r2SCAN+rVV10 run on RbKB2Br8 (R-3) finished: n-type DOS effective mass = 1.4 m_0, effective conduction band density of states (300 K) = 4e+19 cm^-3, energy difference between the first and second conduction bands = 0.07 eV, m_h* = 4.8 m_0, DOS effective mass m*_DOS (holes) = 6.8 m_0, valence-band effective DOS at 300 K = 4.4e+20 cm^-3
r2SCAN meta-GGA run on Li4P2O7 (P2_1/c) finished: n-type DOS effective mass = 0.61 m_0, effective conduction band density of states (300 K) = 1.2e+19 cm^-3, energy difference between the first and second conduction bands = 0.57 eV, m_h* = 17 m_0, DOS effective mass m*_DOS (holes) = 16 m_0, valence-band effective DOS at 300 K = 1.5e+21 cm^-3
r2SCAN meta-GGA run on MgTaNbO6 (P-31c) finished: n-type DOS effective mass = 4.8 m_0, effective conduction band density of states (300 K) = 2.7e+20 cm^-3, energy difference between the first and second conduction bands = 0.00 eV, m_h* = 2.0 m_0, DOS effective mass m*_DOS (holes) = 5.9 m_0, valence-band effective DOS at 300 K = 3.6e+20 cm^-3
r2SCAN+U run on UBrF2 (Cmcm) finished: n-type DOS effective mass = 3.7 m_0, effective conduction band density of states (300 K) = 1.8e+20 cm^-3, energy separation to the next conduction band of the same spin = 0.00 eV, separation between E_c↑ and E_c↓ = 0.78 eV, m_h* = 27 m_0, DOS effective mass m*_DOS (holes) = 21 m_0
r2SCAN meta-GGA run on cesium platinum uranium oxide Cs2PtU3O12 (R-3m) finished: n-type DOS effective mass = 12 m_0, effective conduction band density of states (300 K) = 1.1e+21 cm^-3, energy difference between the first and second conduction bands = 0.00 eV, m_h* = 1.6 m_0, DOS effective mass m*_DOS (holes) = 1.7 m_0, valence-band effective DOS at 300 K = 5.6e+19 cm^-3
r2SCAN meta-GGA run on Hf2ON2 (P1) finished: n-type DOS effective mass = 0.75 m_0, effective conduction band density of states (300 K) = 1.6e+19 cm^-3, energy difference between the first and second conduction bands = 0.51 eV, m_h* = 1.3 m_0, DOS effective mass m*_DOS (holes) = 1.4 m_0, valence-band effective DOS at 300 K = 4e+19 cm^-3
r2SCAN+U+rVV10 run on rubidium copper iron bromide RbCuFe2Br8 (C2/m) finished: n-type DOS effective mass = 6.2 m_0, effective conduction band density of states (300 K) = 3.9e+20 cm^-3, energy separation to the next conduction band of the same spin = 0.03 eV, m_h* = 12 m_0, DOS effective mass m*_DOS (holes) = 7.8 m_0, valence-band effective DOS at 300 K = 5.5e+20 cm^-3
r2SCAN+rVV10 run on barium phosphide Ba5P8 (C2/m) finished: n-type DOS effective mass = 0.85 m_0, effective conduction band density of states (300 K) = 2e+19 cm^-3, energy difference between the first and second conduction bands = 0.29 eV, m_h* = 0.88 m_0, DOS effective mass m*_DOS (holes) = 1.6 m_0, valence-band effective DOS at 300 K = 5.3e+19 cm^-3
r2SCAN+rVV10 run on C6H4CuN6O2 (P2_1/m) finished: n-type DOS effective mass = 16 m_0, effective conduction band density of states (300 K) = 1.6e+21 cm^-3, energy separation to the next conduction band of the same spin = 0.01 eV, m_h* = 7.6 m_0, in-plane hole effective mass = 5.2 m_0, DOS effective mass m*_DOS (holes) = 6.5 m_0
r2SCAN meta-GGA run on Cu2O(SO4) (Pnnm) finished: n-type DOS effective mass = 5.3 m_0, effective conduction band density of states (300 K) = 3.1e+20 cm^-3, energy separation to the next conduction band of the same spin = 0.02 eV, m_h* = 39 m_0, DOS effective mass m*_DOS (holes) = 22 m_0, valence-band effective DOS at 300 K = 2.6e+21 cm^-3
r2SCAN+rVV10 run on AlTi4Te8 (F-43m) finished: n-type DOS effective mass = 0.85 m_0, effective conduction band density of states (300 K) = 2e+19 cm^-3, energy separation to the next conduction band of the same spin = 0.16 eV, m_h* = 10 m_0, DOS effective mass m*_DOS (holes) = 15 m_0, valence-band effective DOS at 300 K = 1.5e+21 cm^-3
r2SCAN meta-GGA run on Li2NdErSe4 (P2/m) finished: n-type DOS effective mass = 0.78 m_0, effective conduction band density of states (300 K) = 1.7e+19 cm^-3, energy difference between the first and second conduction bands = 0.06 eV, m_h* = 0.77 m_0, DOS effective mass m*_DOS (holes) = 1.9 m_0, valence-band effective DOS at 300 K = 6.7e+19 cm^-3
r2SCAN+U run on LiCoMnO4 (Imma) finished: n-type DOS effective mass = 3.0 m_0, effective conduction band density of states (300 K) = 1.3e+20 cm^-3, energy separation to the next conduction band of the same spin = 0.00 eV, m_h* = 2.8 m_0, DOS effective mass m*_DOS (holes) = 2.8 m_0, valence-band effective DOS at 300 K = 1.2e+20 cm^-3
r2SCAN+rVV10 run on C12H8O10P2W2 (P-1) finished: n-type DOS effective mass = 5.5 m_0, effective conduction band density of states (300 K) = 3.2e+20 cm^-3, energy difference between the first and second conduction bands = 0.03 eV, m_h* = 3.7 m_0, DOS effective mass m*_DOS (holes) = 5.8 m_0, valence-band effective DOS at 300 K = 3.5e+20 cm^-3
r2SCAN+rVV10 run on TlGeICl2 (Cm) finished: n-type DOS effective mass = 0.69 m_0, effective conduction band density of states (300 K) = 1.4e+19 cm^-3, energy difference between the first and second conduction bands = 0.70 eV, m_h* = 0.14 m_0, DOS effective mass m*_DOS (holes) = 0.17 m_0, valence-band effective DOS at 300 K = 1.7e+18 cm^-3
r2SCAN+rVV10 run on In4GeSe4 (Pa-3) finished: n-type DOS effective mass = 0.12 m_0, effective conduction band density of states (300 K) = 1.1e+18 cm^-3, energy difference between the first and second conduction bands = 0.89 eV, m_h* = 1.2 m_0, DOS effective mass m*_DOS (holes) = 2.5 m_0, valence-band effective DOS at 300 K = 1e+20 cm^-3
r2SCAN+rVV10 run on Rb2La2PaS6 (C2/m) finished: n-type DOS effective mass = 3.7 m_0, effective conduction band density of states (300 K) = 1.8e+20 cm^-3, energy separation to the next conduction band of the same spin = 0.00 eV, separation between E_c↑ and E_c↓ = 0.08 eV, DOS effective mass m*_DOS (holes) = 10 m_0, valence-band effective DOS at 300 K = 8.2e+20 cm^-3
r2SCAN meta-GGA run on Bi3BS6 (Cmc21) finished: n-type DOS effective mass = 0.64 m_0, effective conduction band density of states (300 K) = 1.3e+19 cm^-3, energy difference between the first and second conduction bands = 0.00 eV, m_h* = 1.1 m_0, DOS effective mass m*_DOS (holes) = 2.7 m_0, valence-band effective DOS at 300 K = 1.1e+20 cm^-3
r2SCAN meta-GGA run on NaTl2SbO6 (R3) finished: n-type DOS effective mass = 0.24 m_0, effective conduction band density of states (300 K) = 3e+18 cm^-3, energy difference between the first and second conduction bands = 3.13 eV, m_h* = 5.6 m_0, DOS effective mass m*_DOS (holes) = 13 m_0, valence-band effective DOS at 300 K = 1.2e+21 cm^-3
r2SCAN meta-GGA run on GeRuTe (P2_1/c) finished: n-type DOS effective mass = 1.4 m_0, effective conduction band density of states (300 K) = 4.2e+19 cm^-3, energy difference between the first and second conduction bands = 0.37 eV, m_h* = 0.44 m_0, DOS effective mass m*_DOS (holes) = 1.4 m_0, valence-band effective DOS at 300 K = 4.1e+19 cm^-3
r2SCAN+rVV10 run on rubidium europium chloride Rb2EuCl4 (I4/mmm) finished: n-type DOS effective mass = 0.31 m_0, effective conduction band density of states (300 K) = 4.3e+18 cm^-3, energy separation to the next conduction band of the same spin = 0.15 eV, separation between E_c↑ and E_c↓ = 0.06 eV, m_h* = 20 m_0, DOS effective mass m*_DOS (holes) = 18 m_0
r2SCAN meta-GGA run on strontium calcium fluoride SrCa2F7 (Cm) finished: n-type DOS effective mass = 19 m_0, effective conduction band density of states (300 K) = 2.2e+21 cm^-3, m_h* = 9.0 m_0, DOS effective mass m*_DOS (holes) = 9.9 m_0, valence-band effective DOS at 300 K = 7.8e+20 cm^-3, energy separation to the next valence band of the same spin = 0.02 eV
r2SCAN+U run on lithium titanium vanadium oxide Li3Ti3VO8 (C2/m) finished: n-type DOS effective mass = 3.0 m_0, effective conduction band density of states (300 K) = 1.3e+20 cm^-3, energy separation to the next conduction band of the same spin = 0.09 eV, m_h* = 3.6 m_0, DOS effective mass m*_DOS (holes) = 5.1 m_0, valence-band effective DOS at 300 K = 2.9e+20 cm^-3
r2SCAN+rVV10 run on Ba8Sb4H2O (I4/mmm) finished: n-type DOS effective mass = 0.34 m_0, effective conduction band density of states (300 K) = 4.9e+18 cm^-3, energy difference between the first and second conduction bands = 0.12 eV, m_h* = 0.46 m_0, DOS effective mass m*_DOS (holes) = 1.1 m_0, valence-band effective DOS at 300 K = 2.8e+19 cm^-3